## a shorted capacitor of wurtzite Al0.67Sc0.33N (0001) between Pt(111) electrodes, 8 cation planes thick, ordered alloy with zigzag chains of the rarer cation, fcc Pt strained to fit the film, abrupt single-domain model, with 1/3 N removed and 1/3 O added for each outermost cation at its top interface, polarized away from the top interface
PBEsol with a finer k-mesh on r2SCAN+rVV10 geometries results
remark: not checked against measurements; includes any change in the interface's reconstruction
energy change from the stoichiometric interface (relative to N2 and O2 at 0 K, uncorrected): -3.46 eV per N replaced